Computed values

compound, case, method, remark, result
Si(110) slab with H atoms on the remaining surface sites, "band of the Si-H stretch of SiH bonded to Ge and two Si (one mode per cell) at the reacting site before the step SiH4(g) → SiH3* + H* (at two bonded surface atoms (bare Ge and bare Ge)), 1.3 nm² cell", PBEsol, "not checked against measurements; rough, from few k-points", in-plane IR intensity per cell (x + y) 60 km/mol
hydroxylated (101) face of α-cristobalite SiO2 with 4.9 OH nm⁻² present as single silanols, "band of the O-H stretch of weakly hydrogen-bonded OH bonded to Si (2 modes per cell) at the reacting site after the step O-H* + Si(nPr)(OMe)3 → O-Si(nPr)(OMe)2* + MeOH, 1.6 nm² cell", rev-vdW-DF2, not checked against measurements; the product may have lower forms, "infrared intensity I⊥ (per cell, field perpendicular to the surface plane) 8.1 km/mol"